DFT results

Ge3Te4, (001) surface slab, ca. 12 Å thick, outermost tellurium exchanged for selenium; PBEsol; work function φ 5.09 eV